First-principles data

crystal  space group  system  method  net magnetic moment μ [μB per atom]
Fe$_2$CrCSn  P4/mmm  +2% biaxial strain in the (001) plane, other dimensions held  HSE06 hybrid DFT  1.44